Computed values

the reaction Cu(C2H5)* → Cu(C2H4)* + H* on Al/Cu-terminated η2-CuAl(001) (axes b < c < a) by rev-vdW-DF2 (remark: the barrier may be too low, as DFT didn't follow the whole path) -> TS C···H distance (bond cleavage) 1.48 Å, magnitude of the TS imaginary frequency with the slab atoms held fixed 921 cm⁻¹, net Bader charge of the adsorbate at the transition state -0.68 e, ZPE(TS) − ZPE(reactant state) -0.11 eV